Crystal; Case; Method; ⁶⁹Ga quadrupole coupling constant [MHz]; Spin density integrated over the atom's Voronoi cell [electrons]
GaN; Ga monovacancy paired with interstitial H, charge -1, spin 1/2, about C1 symmetry, nucleus: Ga with 4 N at 1.93 to 1.95 Å, 1.93 Å from the atom with the most spin; r2SCAN on HSE06 geometries; 11.2; -0.006